{"formula": "antiperovskite Mn3PdN", "xc": "r2SCAN meta-GGA", "shear modulus [GPa]": 77, "Young's modulus [GPa]": 193}
{"formula": "intermetallic ScMgNb", "sg": "P4/nmm, no. 129", "xc": "r2SCAN meta-GGA", "shear modulus [GPa]": 35, "Young's modulus [GPa]": 89}
{"formula": "thallium mercury tin selenide Tl2HgSnSe4", "sg": "I-42m, no. 121", "xc": "r2SCAN meta-GGA", "shear modulus [GPa]": 12, "Young's modulus [GPa]": 32}
{"formula": "rubidium chromium sulfide RbCr3S5", "sg": "C2/m, no. 12", "xc": "r2SCAN meta-GGA", "shear modulus [GPa]": 38, "Young's modulus [GPa]": 94}
{"formula": "yttrium rhodium germanide YRh4Ge6", "sg": "I-42m, no. 121", "xc": "r2SCAN meta-GGA", "shear modulus [GPa]": 63, "Young's modulus [GPa]": 166}
{"formula": "Ba2Ca2As2O", "sg": "I4/mmm, no. 139", "xc": "r2SCAN+rVV10", "shear modulus [GPa]": 34, "Young's modulus [GPa]": 84}
{"formula": "Li3FeSiO5", "sg": "Pna21, no. 33", "xc": "r2SCAN+U", "shear modulus [GPa]": 46, "Young's modulus [GPa]": 116}
{"formula": "iron titanium oxide Fe9Ti7O24", "sg": "P1, no. 1", "xc": "r2SCAN+U", "shear modulus [GPa]": 56, "Young's modulus [GPa]": 154}